Calculations on Ca1 Ge1 Sn2 Te4 (space group P2/m, no. 10) with r2SCAN+rVV10 yield a shear modulus of 29.4 GPa, a Young's modulus of 73.0 GPa, a Poisson ratio of 0.24, a density of 5.82 g/cm³, a hydrostatic bulk modulus of 46.8 GPa and a universal anisotropy index of 2.2.

With DFT (r2SCAN), we obtain for Ti5Zn (space group Cmmm) a resistivity times mean free path along worst axis of 32.2 ×10⁻¹⁶ Ω m².

With r2SCAN+U+rVV10, we obtain for Cl8 Hg1 Mn2 Sn1 (space group P2/m, no. 10) an electrons per atom (filled shells, Hg 5d) of 10, a band centre from the valence band top (filled shells, Hg 5d) of -6.40 eV, an electrons per atom (filled shells, Mn 3d) of 5.2, a band centre from the valence band top (filled shells, Mn 3d) of -3.54 eV, an electrons per atom (filled shells, Sn 5s) of 2.0 and a band centre from the valence band top (filled shells, Sn 5s) of -4.57 eV.

Calculations on Cr1 Fe2 Ni9 (space group P4/mmm, no. 123) with DFT (r2SCAN) yield a net magnetic moment of 1.25 μB per atom.

With r2SCAN+rVV10, we obtain for Ho2 Se6 Tl3 Tm1 (space group C2/m, no. 12) a nearest neighbours (Tm–Se) of 2.83 Å, a nearest neighbours (Ho–Se) of 2.84 Å and a nearest neighbours (Tl–Se) of 3.28 Å.

With hybrid DFT (HSE06), we obtain for Hg1 I6 U1 (space group P-1, no. 2) a calculated least direct gap of 2.27 eV.

Calculations on Ga1 La3 Se6 (space group Cmc21, no. 36) with r2SCAN+rVV10 yield an electron density of states mass of 2.2 m_e, an effective density of conduction states at 300 K of 8.3e+19 per cm³, a distance to the next conduction band of 0.00 eV, a hole mass of 1.5 m_e, a hole density of states mass of 2.3 m_e and an effective density of valence states at 300 K of 8.9e+19 per cm³.

With DFT (r2SCAN), we obtain for Ga2 Ge1 Y1 (space group P4/mmm, no. 123) a bulk modulus of 76 GPa.

With DFT (r2SCAN), we obtain for Ni2 Zn1 Zr1 (space group P63/mmc, no. 194) a nearest neighbours (Ni–Zn) of 2.44 Å and a nearest neighbours (Zr–Ni) of 2.68 Å.

With DFT (r2SCAN), we obtain for H8 Rh3 (space group Pm-3m, no. 221) an absorption of a small sphere in water (400 to 700 nm) of 28 μm²/μm³ and an absorption of a small sphere in water (700 to 1350 nm) of 5.4 μm²/μm³.

Calculations on As3 P1 S4 Sc8 (space group R-3m, no. 166) with DFT (r2SCAN) yield an interband ε2 (0.5 eV) of 4.4, an interband ε2 (0.75 eV) of 2.4, an interband ε2 (1 eV) of 1.4, an interband ε2 (1.25 eV) of 1.1, an interband ε2 (1.5 eV) of 2.2 and an interband ε2 (2 eV) of 4.9.

With DFT (r2SCAN), we obtain for LiCe3S6 (space group Cmc21) a mean electron effective mass of 48.00 electron masses.

With DFT (r2SCAN), we obtain for Au2 Mg5 Pd1 Sn2 (space group P4/mbm, no. 127) a width of hyperbolic range of 0.00 eV and a mean interband ε2 from 800 to 2500 nm of 74.

With DFT (r2SCAN), we obtain for Au4 Ga3 Sn3 (space group P3m1, no. 156) a plasma frequency of 5.67 eV, a rms Fermi velocity of 8.79 ×10⁵ m/s, a resistivity times mean free path of 14.7 ×10⁻¹⁶ Ω m², a lowest plasma frequency of 4.87 eV, a highest plasma frequency of 6.03 eV and a resistivity times mean free path along best axis of 12.8 ×10⁻¹⁶ Ω m².

Calculations on ZrFeIr4Zn2 (space group P4/mmm) with DFT (r2SCAN) yield a nearest neighbours (Fe–Ir) of 2.61 Å, a nearest neighbours (Ir–Zn) of 2.61 Å and a nearest neighbours (Zr–Ir) of 2.72 Å.

With DFT (r2SCAN), we obtain for Ca1 La2 Ru1 (space group P21/m, no. 11) a bulk modulus of 26 GPa.

With DFT (r2SCAN), we obtain for La3Rh4Ga2Si2 (space group Immm) a hydrostatic bulk modulus of 112 GPa.

With r2SCAN+rVV10 shifted to the HSE06 gap, we obtain for O2 Pd1 Rb4 (space group R-3m, no. 166) a refractive index at 589 nm (across c) of 2.15 and a refractive index at 589 nm (along c) of 2.13.

Calculations on Co1 In2 Sc1 (space group Cmcm, no. 63) with DFT (r2SCAN) yield a volume of 19.1 Å³ per atom.

Calculations on Ba2 Ga2 Zn15 (space group R-3m, no. 166) with DFT (r2SCAN) yield an electrons per atom (filled shells, Ga 4p) of 3.3 and a band centre from the Fermi level (filled shells, Ga 4p) of -3.60 eV.

With r2SCAN+U, we obtain for NiPtO2 (space group R-3m) a site moments (Ni) of 1.39 μB, a site moments (Pt) of -0.19 μB and a site moments (O) of -0.07 μB.

With DFT (r2SCAN), we obtain for LaYIn2 (space group Pmmm) a plasma frequency of 3.51 eV, a rms Fermi velocity of 5.06 ×10⁵ m/s, a resistivity times mean free path of 23.5 ×10⁻¹⁶ Ω m², a lowest plasma frequency of 2.79 eV, a highest plasma frequency of 4.06 eV and a resistivity times mean free path along best axis of 18.3 ×10⁻¹⁶ Ω m².

Calculations on Ni6 Pt6 Y1 (space group Immm, no. 71) with DFT (r2SCAN) yield a magnetisation of 0.40 T and a spin polarisation at Fermi level of -61 %.

With DFT (r2SCAN), we obtain for Cu2 Ga4 Y3 (space group C2/m, no. 12) a mean Bader charge (Y) of 1.65 e, a mean Bader charge (Cu) of -0.83 e and a mean Bader charge (Ga) of -0.82 e.